Compound; Case; Functional; Remark; m_Hirshfeld(Hf) [μ_B]; Total magnetization [μ_B]
one Hf atom on free-standing pristine monolayer 1T-TiS2; at its deepest site; r²SCAN+rVV10; "the spin state depends on the k-mesh; a lower state that displaces an atom of the sheet isn't counted"; 0.14; 2.06
Hf adatom on substrate-free graphene with a 5/7-ring tilt grain boundary of misorientation 21.8°; relaxed adsorption geometry; r²SCAN+rVV10; the spin state depends on the k-mesh; 1.07; 1.93
lone hafnium atom on a free-standing one-layer 1T-SnS2 membrane with one missing S atom in the top face; adsorption from the upper side, relaxed; r²SCAN+rVV10; -; 0.00; 0